Calculated properties

* orthorhombic Sc₂CoAs (#38), +1.2% biaxial strain in the (010) plane: MACE-MPA-0 (machine-learned potential) average volume per atom 18 Å3/atom